First-principles data

Crystal & Case & Method & Remark & B 1s core-level binding energy (CLBE, from the surface's pre-adsorption vacuum level, aligned to one measured peak) [eV] \\
\hline
bare (0001) surface of α-Al2O3 & B atom (in BCl2; bonded to 2 Cl, and to O of the surface) of the adsorbed product of the step BCl3 → BCl2* + Cl*, coverage 0.73 per nm² & HSE06 ΔSCF on r2SCAN+rVV10 geometries & its lab check passed, but had no case like this; the product may have lower forms; less sure, as electrons probably drifted into a level that the hole pulls down & 199.71 \\